Simulation summary

| crystal | space group | case | functional | remark | result |
|---|---|---|---|---|---|
| Ca2GaSi (010) | No. 38 | 8.8 Å film | DFT-PBEsol | - | DOS within ~0.2 eV of EF 0.482 states/eV per atom |
| scandium digermanide (ScGe2) | No. 63 | (001) surface, 3.8 Å film | DFT-r2SCAN | - | DOS within ~0.2 eV of EF 0.190 states/eV per atom |
| SrRu2GeAs (100) | No. 107 | 4.2 Å film | DFT-r2SCAN | - | DOS within ~0.2 eV of EF 0.974 states/eV per atom |
| molybdenum diarsenide (MoAs2) | No. 12 | (010) surface, 8.2 Å film | DFT (LDA) | - | DOS within ~0.2 eV of EF 0.606 states/eV per atom |
| AgCu3Au4Sn4 (010) | No. 12 | 19.6 Å film | SG4 | doubtful: the k-mesh, or the interpolation on it, may be too coarse | DOS within ~0.2 eV of EF 0.432 states/eV per atom |
| Sc2NiGa | - | slab cut parallel to the (110) plane, about 9 Å thick (on the ordered crystal's own axes), with Co for the outermost Ni | DFT-HSE06 | - | DOS within ~0.2 eV of EF 0.605 states/eV per atom |
| RuCo3 (11-20) | No. 187 | 3.8 Å film | DFT-HSE06 | - | DOS within ~0.2 eV of EF 0.216 states/eV per atom; near-EF spin polarization 27.96 %; highest spin magnetic moment among all atomic sites 2.175 μ_B |
| Ca3La4 | - | slab cut parallel to the (101) plane, about 11 Å thick ({771} on the underlying cubic axes) | SG4 | - | DOS within ~0.2 eV of EF 1.473 states/eV per atom |
| V5Mo4 (110) | No. 139 | 12.9 Å film | optPBE-vdW | - | DOS within ~0.2 eV of EF 0.963 states/eV per atom |
| Ba3As | No. 166 | - | DFT-r2SCAN | - | DOS within ~0.2 eV of EF 0.981 states/eV per atom; mean Fermi speed 2.197 10⁵ m/s |
| MgLaNi2Ga2 (11-20) | No. 164 | 6.3 Å film | DFT-HSE06 | - | DOS within ~0.2 eV of EF 0.660 states/eV per atom |
| Ta8Pt | No. 139 | - | optB88-vdW | - | DOS within ~0.2 eV of EF 0.726 states/eV per atom |
| TiTaMo4 (100) | No. 65 | 4.4 Å film | DFT-PBEsol | - | DOS within ~0.2 eV of EF 1.474 states/eV per atom |
| Hf2NbGa | - | slab cut parallel to the (110) plane, about 7 Å thick, with In for the outermost Ga | DFT-r2SCAN | - | DOS within ~0.2 eV of EF 0.932 states/eV per atom |
| CaRuP | No. 129 | - | DFT-PBEsol | - | DOS within ~0.2 eV of EF 0.667 states/eV per atom; G_Hill 47.66 GPa; VRH Young's modulus 112.5 GPa; elastic stiffness coefficient c11 209.3 GPa; elastic stiffness coefficient c12 74.57 GPa; elastic stiffness coefficient c13 42.10 GPa |
| TiTa4W5 | No. 123 | - | GAM | - | DOS within ~0.2 eV of EF 0.946 states/eV per atom |